When an Al-site vacancy neighboring a Si-for-Al substitution in α-Al2O3 (R-3c) (charge 0, spin 1, about C1 symmetry, nucleus: Al with 6 O at 1.80 to 2.07 Å, 1.94 Å from the atom with the most spin, mean of 2 alike) is calculated with PBEsol on HSE06 geometries (remark: the isotropic part lacks core polarization), the isotropic ²⁷Al hyperfine coupling a is -7.07 MHz and the axial ²⁷Al hyperfine coupling b (A∥ = a + 2b) is 0.49 MHz.